{"compound": "Hg2MgTe3", "space_group": "Cmc21", "method": "TM", "electron effective mass [mₑ]": 0.07}
{"compound": "CdV2Cl6", "space_group": "C2/m", "method": "rVV10", "remark": "not the ground state", "electron effective mass [mₑ]": 0.54}
{"compound": "Cs2H2FBr3", "space_group": "Fmm2", "method": "optB88-vdW", "electron effective mass [mₑ]": 0.36}
{"compound": "PbSnMo2O8", "space_group": "P21", "method": "r²SCAN", "remark": "doubtful", "electron effective mass [mₑ]": 5.28}